DFT results

C21H14FIO2S in P-1, #2 by r2SCAN+rVV10 => C–H nearest-neighbor distance 1.08 Å, C–F nearest-neighbor distance 1.35 Å, C–O nearest-neighbor distance 1.36 Å, minimum C–C interatomic distance 1.38 Å, O–S nearest-neighbor distance 1.50 Å, C–I nearest-neighbor distance 2.10 Å
Y4Nb2Zn3C3 in C2/c, #15 by r2SCAN => avg. Bader vol. (Y) 15.9 Å³, avg. Bader vol. (Nb) 15.4 Å³, avg. Bader vol. (Zn) 25.2 Å³, avg. Bader vol. (C) 16.3 Å³
Cs4OF2 in Pbam, #55 by r2SCAN+rVV10 => c-axis electron effective mass 0.40 m₀, electron effective mass along the a axis 0.46 m₀, me*[010] 0.52 m₀
Chevrel-phase lead molybdenum sulfide by r2SCAN => electron occupation of the 6s subshell per lead atom 1.9, occupied Pb 6s band centre relative to EF -7.84 eV, electron occupation of the 6p subshell per lead atom 1.4, electron occupation of the 4d subshell per molybdenum atom 5.1, occupied Mo 4d band centre relative to EF -2.63 eV, electron occupation of the 3p subshell per sulfur atom 4.5
Cs5CuPoO2 in P4/mmm, #123 by r2SCAN+rVV10 shifted to the HSE06 gap => refractive index perpendicular to the c axis at 589 nm 1.99, c-axis refractive index at 589 nm 2.06
MnRhSe4 in P2/m, #10 by r2SCAN+rVV10 => intraband plasma frequency 2.68 eV, r.m.s. Fermi speed 3.62 ×10⁵ m/s, ρ·λ 26.4 ×10⁻¹⁶ Ω m², minimum plasma frequency 2.10 eV, maximum plasma frequency 2.97 eV, ρλ along the most favorable axis 21.6 ×10⁻¹⁶ Ω m²
FrCoBr3 in P63/mmc, #194 by r2SCAN+U+rVV10 shifted to the HSE06 gap => long-wavelength refractive index 1.87, ε∞ 3.49, 589 nm refractive index 1.91, optical anisotropy Δn in the long-wavelength limit 0.028, birefringence Δn at 589 nm 0.032, V-number 30
Mg2VWO6 in P1, #1 by r2SCAN+U => bulk modulus 189 GPa
YHfCu in I4/mmm, #139 by r2SCAN => dip position in the reflection spectrum 400 nm, reflectivity at the dip wavelength 40 %
TiPd5Cu2 in Pbam, #55 by r2SCAN => maximum ρλ over the transport axes 31.5 ×10⁻¹⁶ Ω m²
BaPo(BO3)2 in R-3, #148 by r2SCAN => average Bader charge of Ba 1.69 e, average Bader charge of B 2.41 e, average Bader charge of Po 2.57 e, average Bader charge of O -1.51 e
CsAgV2Cl8 in P-3, #147 by r2SCAN+U+rVV10 => average Bader charge of Cs 0.88 e, average Bader charge of Ag 0.66 e, average Bader charge of V 1.73 e, average Bader charge of Cl -0.63 e